## Si diffusion along the Σ7 (321)[-111] symmetric tilt grain boundary in bcc W
GGA-PBEsol results
remark: the same calculation in r2SCAN missed its lab check
energy of the substitutional Si above the most stable state of Si there: 0.00 eV
energy of the pair of substitutional Si and a vacancy on W sites above the most stable state of Si there: 1.69 eV
energy of the Si interstitial or interstitialcy above the most stable state of Si there: 0.49 eV

## silicon-I, Au–Na complex (Au_Si–Na_i), charge -1, spin 1/2, about C1 symmetry, nucleus: Si with 4 Si at 2.35 to 2.36 Å, 5.89 Å from the atom with the most spin
HSE results
remark: the isotropic part lacks core polarization
principal ²⁹Si hyperfine value (smallest in size): -17.9 MHz
principal ²⁹Si hyperfine value (middle in size): -19.1 MHz
principal ²⁹Si hyperfine value (largest in size): -29.6 MHz

## amorphous ternary oxide containing indium and gallium in a mole ratio of 1 to 2, O atom (bonded to 3 Ga; 3.69 Å from the defect) at an O vacancy with one H 3.4 Å away (charge +1; as H on metal; the missing O was bonded to 1 In and 3 Ga; the metals nearest to the vacant site are Ga at 1.8 Å, Ga at 2.0 Å, Ga at 2.2 Å, In at 2.7 Å and Ga at 3.3 Å)
r²SCAN results
remark: not checked against measurements; a learned potential made the glass; without the cell's charged background, about 0.2 eV higher per unit of positive charge; with the core hole its sign may differ
initial-state O 1s binding-energy shift (relative to its element's mean in the defect-free film): 0.59 eV
initial-state O 1s binding-energy shift (relative to the same atom without the defect): 0.27 eV

## RuCp2 adsorbed on bare rutile GeO2(110), coverage 0.93 per nm², intact
ωB97M-V//r²SCAN+rVV10 results
remark: not checked against measurements; depends on the slab's thickness
adsorption energy (negative if bound): -1.07 eV

## pristine Ni(111), ordered monolayer of the thiol C18H38S (R-SH → RS* + ½ H2, R = octadecyl), molecular coverage 4.81 nm⁻², 1 per periodic cell
BEEF-vdW on rev-vdW-DF2 geometries results
remark: this kind of calculation missed its lab check; such changes were mostly too negative
change in work function on coating: -1.69 eV

## a free-standing (001) film of 6 cation layers cut from monoclinic (P21/c) ZrO2, 2×1 cell, bare, doped with 1 Mg for Zr and 1 O vacancy per 54 Å² cell, dopants in the second cation layer
r²SCAN+rVV10 results
remark: not checked against measurements; the k-mesh can miss a band edge
ionisation energy (face near the dopants): 8.00 eV
ionisation energy (far face): 8.12 eV
electron affinity (face near the dopants): 3.68 eV
electron affinity (far face): 3.80 eV
theoretical band gap (counting any surface states): 4.3 eV

## adsorbate-free TiN(100), ordered monolayer of the sulfonic acid C6H6O3S (R-SO3H → RSO3* + ½ H2, R = phenyl)
optB88-vdW on rev-vdW-DF2 geometries results
remark: this kind of calculation missed its lab check
packing density with the lowest energy per molecule (out of 3.2, 3.74 and 4.48): 3.20 molecules/nm²

## α-AlF3(01-12) at its sixfold site, reaction Al* + 3 F* + 2 HBr(g) → Al vacancy + AlFBr2(g) + 2 HF(g) at a top Al atom (originally bonded to 6 F), 1.92 nm² cell
HSE06-D3(BJ)//r²SCAN+rVV10 results
remark: r2SCAN+rVV10 missed its lab check on which materials etch
overall reaction energy per atom removed: 5.57 eV